Simulation summary

formula & space group & system & theory & remark & result \\
\hline
YAuSi & P-62m & - & r2SCAN+rVV10+SOC & doubtful: it includes the strain energy of another functional's geometry & formation energy -0.89 eV/atom \\
chalcopyrite silver gallium telluride & - & Co on the Ga site (Co_{Ga}), 1/8 substitution & DFT (PBEsol) & - & lattice constant a 6.225 Å; lattice constant c 12.11 Å; mean distance from the doped site to its 4 nearest neighbours 2.468 Å; change in volume per atom -1.625 % \\
SnSi3C(11-20) surface & R3m & film thickness 5.5 Å & DFT (r2SCAN) & - & mean distance to the nearest neighbour 2.086 Å; distance between the film's outermost nuclei 4.934 Å; shortest distance between two atoms 1.534 Å \\
Ga3AlSe2S2 & P3m1 & neutral Ga-on-Se antisite defect (Ga_{Se}) (site 1 of 2), calculated in a cell of 32 atoms & DFT (PBEsol) & doubtful: the moment doesn't fit the electron count, so bands are partly filled on this k-mesh & calculated gap between filled and empty levels 0.000 eV \\
In2Ga2Al3Sb7 & Imm2 & neutral Sb-on-In antisite, 28-atom cell & r2SCANh & - & calculated widest gap near the Fermi level 0.498 eV; calculated gap between filled and empty levels 0.498 eV \\
BaNiGa2 & Cmcm & Ag on the Ni site (Ag_{Ni}), 1/8 substitution & DFT (PBEsol) & - & density of states within about 0.4 eV of the Fermi level 0.564 states/eV per atom \\
Fe3Co2(001) surface & I4/mmm & film thickness 14.1 Å & DFT (LDA) & - & magnetic moment 2.29 μB/atom \\
AuSbTe(110) surface & C2/c & film thickness 8.4 Å & HSE12 & - & calculated smallest direct gap 1.185 eV \\